DFT results

PET-OMAD-S (machine-learned potential) predicts that orthorhombic Cu₆GaGe (Pmm2, #25) has a formation energy referenced to the Pmmn phases of Cu₃Ge and Cu₃Ga of -2.376 meV/atom.

DFT-PBEsol gives the neutral Wᵢ defect in monoclinic WSn₃S₅Se₃ (Cm, #8) (pure-element reservoirs, 24-atom supercell) an E_f of -0.69 eV.

MACE-MPA-0+D3(BJ) (machine-learned potential) gives the neutral Alᵢ defect in rhombohedral InGa₂AlO₆ (R3̄, #148) (pure-element reservoirs, 40-atom supercell) an E_f of -0.81 eV.

DFT-HSE06 gives a (001) surface slab of Ir₂RhAl₈ (~11 Å thick, indexed on the ordered crystal's axes, outermost Al replaced by Ti) a computed VBM–CBM gap of 0.00 eV.

r2SCAN+rVV10 predicts that the (110) surface of Rb2AgNiF6 (Fm-3m) (11.9 Å film) (remark: doubtful: it includes the strain energy of another functional's geometry) has a surface energy of 0.66 J m⁻².

DFT-HSE06 gives a neutral Co vacancy in RuCo2PtAl4 (R-3m) (32-atom cell, from the pure elements) (remark: doubtful: it includes the strain energy of another functional's geometry) an E_f of 0.62 eV.

DFT-PBEsol gives monoclinic InAl₄As₃Sb₂ (C2, #5) an orientationally averaged effective hole mass (harmonic average) of 0.171 m_0, a Voigt–Reuss–Hill shear modulus of 32.20 GPa, a Hill-averaged Young's modulus of 82.13 GPa, a ν (Hill average) of 0.275 and a calculated Vickers hardness (empirical relation) of 4.862 GPa.

LAK gives the Au_Pd defect in tetragonal La₂PdAgSb₄ (P4̄m2, #115) (1/4 substitution) (remark: doubtful: it includes the strain energy of another functional's geometry) a substitution energy of 0.24 eV.

DFT-HSE06 gives a (1 0 0)-oriented tetragonal Ti₂PtSi₂ surface (P4/mbm, #127) (9.3 Å thick layer) a work function φ of 3.92 eV.

DFT-r2SCAN predicts that the Te_S defect (site 2 of 2) in orthorhombic ordered Cd₀.₅Hg₀.₅S (Pmc2₁, #26) (1/16 substitution) has a unit-cell parameter a of 4.210 Å, a unit cell dimension b of 7.268 Å, a lattice constant c of 6.859 Å, a doped-site bond distance d_avg, averaged over the 4 nearest neighbours of 2.786 Å and a volume change per atom of 2.010 %.

DFT-r2SCAN predicts that a (1 0 1)-oriented tetragonal VSn surface (I4/mmm, #139) (12.4 Å thick layer) has an average nearest-neighbor distance of 2.610 Å, a film thickness measured between the outermost atomic centers of 10.70 Å and a smallest interatomic separation of 2.402 Å.

DFT-HSE06 gives the (010) surface of TiMo3 (Cmmm) (6.7 Å film) a computed VBM–CBM gap of 0.00 eV.

DFT-PBEsol predicts that the neutral V_Sr defect in orthorhombic NaSrRu₂O₆ (Pmc2₁, #26) (40-atom host supercell) (remark: doubtful) has a density of states N(E) averaged over approximately EF ± 0.4 eV of 0.708 states/eV per atom, a near-EF spin polarization of 15.33 % and a total spin moment ms of the cell of 8.328 μ_B.

DFT-PBEsol gives orthorhombic lithium orthoniobate (Pmn2₁, #31) a Voigt–Reuss–Hill shear modulus of 26.35 GPa, a Hill-averaged Young's modulus of 68.63 GPa, a ν (Hill average) of 0.302, a speed of sound (longitudinal, polycrystalline) of 5.295 km/s and a polycrystalline shear wave velocity of 2.818 km/s.

optB86b-vdW predicts that the neutral V_Hf defect (9-fold site) in orthorhombic Hf₂TaMoSi₂ (Pmn2₁, #31) (pure-element reservoirs, 24-atom supercell) (remark: doubtful: it includes the strain energy of another functional's geometry) has an E_f of 4.95 eV.

N12 gives the (010) surface of Cr5Al (Cmmm) (12.1 Å film) (remark: doubtful) a magnetic moment per atom of 0.32 Bohr magnetons per atom.